DFT results

compound, space group, functional, remark, result, experimental value
Bi3FeO, Pm-3m, r²SCAN, not the ground state, mass density 9.988 g/cm³; mean nearest-neighbor separation 2.642 angstrom; cell parameter a 4.879 angstrom; average nearest-neighbor distance at the 12-coordinate Fe site 3.450 angstrom, -
MgAuSb, F-43m, r²SCAN, -, mass density 8.376 g/cm³; mean nearest-neighbor separation 2.806 angstrom; cell parameter a 6.479 angstrom; average nearest-neighbor distance at the 8-coordinate Au site 2.806 angstrom, -
AlGa3CO4, Cc, r²SCAN, -, mass density 4.322 g/cm³; mean nearest-neighbor separation 1.839 angstrom; cell parameter a 5.885 angstrom; unit-cell edge length b 8.770 angstrom; lattice constant c 9.295 angstrom; interaxial angle β in the conventional cell 90.60 °, -
Mo2AlSb3, P-4m2, r²SCAN, -, mass density 8.228 g/cm³; mean nearest-neighbor separation 2.803 angstrom; cell parameter a 3.851 angstrom; lattice constant c 7.948 angstrom; average nearest-neighbor distance at the 9-coordinate Mo site 2.852 angstrom, -
Sr2AuBi, Fm-3m, r²SCAN, -, mass density 7.633 g/cm³; mean nearest-neighbor separation 3.450 angstrom; cell parameter a 7.967 angstrom; average nearest-neighbor distance at the 8-coordinate Bi site 3.450 angstrom, -
Sc3Co6In2Ga, C2/m, r²SCAN, -, mass density 7.757 g/cm³; mean nearest-neighbor separation 2.585 angstrom; cell parameter a 8.749 angstrom; unit-cell edge length b 5.920 angstrom; lattice constant c 6.719 angstrom; interaxial angle β in the conventional cell 104.3 °, -
ordered Sc0.5Ga0.5N, P-3m1, r²SCAN, -, mass density 5.666 g/cm³; mean nearest-neighbor separation 2.179 angstrom; cell parameter a 3.101 angstrom; lattice constant c 15.06 angstrom; average nearest-neighbor distance at the 6-coordinate Ga site 2.155 angstrom, -
MgYPd4, F-43m, PBEsol, -, mass density 8.599 g/cm³; mean nearest-neighbor separation 2.784 angstrom; cell parameter a 7.467 angstrom; average nearest-neighbor distance at the 6-coordinate Pd site 2.640 angstrom, -
YMoC2, P63/mmc, r²SCAN, -, mass density 6.935 g/cm³; mean nearest-neighbor separation 2.260 angstrom; cell parameter a 3.254 angstrom; lattice constant c 10.90 angstrom; average nearest-neighbor distance at the 6-coordinate Y site 2.467 angstrom, -
InAlBP3, Cm, r²SCAN, -, mass density 3.651 g/cm³; mean nearest-neighbor separation 2.153 angstrom; cell parameter a 12.44 angstrom; unit-cell edge length b 3.680 angstrom; lattice constant c 5.419 angstrom; interaxial angle β in the conventional cell 115.7 °, -
BaCaPtO3, C2/m, HSE06, -, mass density 7.575 g/cm³; mean nearest-neighbor separation 2.160 angstrom; cell parameter a 13.19 angstrom; unit-cell edge length b 3.959 angstrom; lattice constant c 7.340 angstrom; interaxial angle β in the conventional cell 105.8 °, -
CuFeS2, C2, PBEsol, -, mass density 4.819 g/cm³; mean nearest-neighbor separation 2.144 angstrom; average distance d_avg from Fe to the 4 nearest atoms 2.114 angstrom, "CuFeS2 (chalcopyrite, I-42d): density = 4.2 g/cm³ (approximate)"
MgCu2SiS2Te2, C2, r²SCAN, -, mass density 4.540 g/cm³; mean nearest-neighbor separation 2.333 angstrom; cell parameter a 12.22 angstrom; unit-cell edge length b 5.765 angstrom; lattice constant c 5.764 angstrom; interaxial angle β in the conventional cell 116.1 °, -
YAu2, I4/mmm, r²SCAN, -, mass density 12.81 g/cm³; mean nearest-neighbor separation 2.992 angstrom; cell parameter a 3.727 angstrom; lattice constant c 9.015 angstrom; average nearest-neighbor distance at the 10-coordinate Y site 3.025 angstrom, "a = 3.691, c = 8.959 Å (MoSi2 type)"
AuCuHgGeS4, I-4, r²SCAN, -, mass density 6.468 g/cm³; mean nearest-neighbor separation 2.333 angstrom; cell parameter a 5.633 angstrom; lattice constant c 10.71 angstrom; average nearest-neighbor distance at the 4-coordinate Ge site 2.257 angstrom, -
potassium hexafluoroplatinate(IV) (K2PtF6), Fm-3m, HSE06, -, mass density 4.295 g/cm³; mean nearest-neighbor separation 2.170 angstrom; cell parameter a 8.429 angstrom; average nearest-neighbor distance at the 12-coordinate K site 2.985 angstrom, -
K2HSCl, P21/m, r²SCAN, -, mass density 1.841 g/cm³; mean nearest-neighbor separation 2.291 angstrom; cell parameter a 6.453 angstrom; unit-cell edge length b 4.713 angstrom; lattice constant c 8.765 angstrom; interaxial angle β in the conventional cell 96.73 °, -
ordered InAs0.5Sb0.5, P-4m2, PBEsol, doubtful, mass density 5.639 g/cm³, -
Pd3Al, I4/mmm, r²SCAN, -, mass density 9.872 g/cm³; mean nearest-neighbor separation 2.703 angstrom; cell parameter a 4.006 angstrom; lattice constant c 7.257 angstrom; average nearest-neighbor distance at the 12-coordinate Pd site 2.746 angstrom, -
CsRb2AuC4N4, Cc, r²SCAN, -, mass density 3.577 g/cm³; mean nearest-neighbor separation 1.721 angstrom; cell parameter a 13.92 angstrom; unit-cell edge length b 10.46 angstrom; lattice constant c 8.376 angstrom; interaxial angle β in the conventional cell 113.0 °, -
Al4NP2As, Cm, r²SCAN, -, mass density 2.988 g/cm³; mean nearest-neighbor separation 2.152 angstrom; cell parameter a 12.27 angstrom; unit-cell edge length b 3.711 angstrom; lattice constant c 6.428 angstrom; interaxial angle β in the conventional cell 100.8 °, -
Na2MgSiTe4, I-42m, HSE06, -, mass density 4.278 g/cm³; mean nearest-neighbor separation 2.780 angstrom; cell parameter a 8.199 angstrom; lattice constant c 7.029 angstrom; average distance from the Te site to the atoms in its nearest-neighbour shell 2.525 angstrom, -
Ni4Sn5Ge3, P-43m, r²SCAN, -, mass density 7.901 g/cm³; mean nearest-neighbor separation 2.598 angstrom; cell parameter a 6.036 angstrom; average distance d_avg from Sn to the 4 nearest atoms 2.623 angstrom; average distance d_avg from Ge to the 4 nearest atoms 2.599 angstrom, -
LaPtCuGa, R3m, r²SCAN, -, mass density 9.486 g/cm³; mean nearest-neighbor separation 2.664 angstrom; cell parameter a 4.342 angstrom; lattice constant c 15.03 angstrom; average nearest-neighbor distance at the 7-coordinate Pt site 2.694 angstrom, -
beta-copper(I) aluminate, -, HSE06, -, mass density 4.578 g/cm³; mean nearest-neighbor separation 1.835 angstrom; cell parameter a 5.294 angstrom; unit-cell edge length b 6.443 angstrom; lattice constant c 5.211 angstrom; average nearest-neighbor distance at the 4-coordinate Cu site 2.152 angstrom, "CuAlO2 (rhombohedral, R-3m): density = 5.104 g/cm³ (X-ray)"
Ni2Al, I4/mmm, r²SCAN, -, mass density 7.100 g/cm³; mean nearest-neighbor separation 2.431 angstrom; cell parameter a 2.792 angstrom; lattice constant c 8.664 angstrom; average nearest-neighbor distance at the 13-coordinate Ni site 2.587 angstrom, -
Ta2ZrAsP2, Amm2, r²SCAN, -, mass density 9.425 g/cm³; mean nearest-neighbor separation 2.584 angstrom; cell parameter a 3.390 angstrom; unit-cell edge length b 10.37 angstrom; lattice constant c 5.916 angstrom; average nearest-neighbor distance at the 6-coordinate Zr site 2.665 angstrom, -
La2InGe, Fm-3m, r²SCAN, -, mass density 6.711 g/cm³; mean nearest-neighbor separation 3.344 angstrom; cell parameter a 7.722 angstrom; average nearest-neighbor distance at the 8-coordinate Ge site 3.344 angstrom, -
NbAu3, P4/nmm, r²SCAN, -, mass density 15.97 g/cm³; mean nearest-neighbor separation 2.863 angstrom; cell parameter a 3.481 angstrom; lattice constant c 11.73 angstrom; average nearest-neighbor distance at the 9-coordinate Nb site 2.870 angstrom, -
Ir3PtAl4, Pmmm, r²SCAN, -, mass density 13.33 g/cm³; mean nearest-neighbor separation 2.601 angstrom; cell parameter a 3.275 angstrom; unit-cell edge length b 4.089 angstrom; lattice constant c 8.184 angstrom; average distance from the Ir site to the atoms in its nearest-neighbour shell 2.750 angstrom, -
Li4CdN2, R-3m, r²SCAN, -, mass density 3.644 g/cm³; mean nearest-neighbor separation 2.049 angstrom; cell parameter a 3.595 angstrom; lattice constant c 20.54 angstrom; average nearest-neighbor distance at the 2-coordinate Cd site 2.081 angstrom, -
CaAgGe, P63/mmc, r²SCAN, -, mass density 5.606 g/cm³; mean nearest-neighbor separation 2.820 angstrom; cell parameter a 4.559 angstrom; lattice constant c 7.260 angstrom; average nearest-neighbor distance at the 3-coordinate Ag site 2.632 angstrom, -